{"compound": "ordered Mg0.25Cd0.25Zn0.5S", "space_group": "Pm", "system": "(001)-plane biaxial strain: +3%", "method": "HSE06@PBE", "calculated band gap Eg [eV]": 2.68}
{"compound": "MgZnO2", "space_group": "R-3m", "method": "LDA", "lowest optical phonon frequency at Γ (imaginary shown as negative) [cm⁻¹]": 173.0, "average ε∞": 3.916}
{"compound": "ordered FeS0.5Te0.5", "system": "ultrathin sheet, +2.4% in-plane uniaxial strain perpendicular to the shortest lattice vector", "method": "BLYP", "remark": "doubtful", "total energy per atom referenced to zero strain [meV per atom]": 17.71, "2D uniaxial stress σ (positive in tension) [N/m]": 2.524}
{"compound": "lithium osmate (LiOsO3)", "space_group": "R-3c", "system": "(10-10)-plane biaxial strain: +1.5%", "method": "PBEsol", "density of electronic states g(E) within roughly 0.2 eV on either side of the Fermi level [states/eV per atom]": 0.563, "total energy per atom referenced to zero strain [meV per atom]": 3.821, "⟨σ∥⟩ (tension positive) [GPa]": 4.179}